formula	space group	system	functional	result
wolframite-type magnesium molybdate	-	-	PBEsol	Hill shear modulus 38.40 GPa; modulus of elasticity (Hill average) 105.4 GPa; polycrystalline Poisson's ratio ν (Hill average) 0.372; polycrystalline longitudinal sound velocity 6.336 km/s; transverse elastic wave velocity in the polycrystal 2.860 km/s
ScCuIn intermetallic	P6<sub>3</sub>/mmc, No. 194	yttrium at the scandium position, 1/12 substitution	HSE06	substitution energy E<sub>sub</sub> -0.07 eV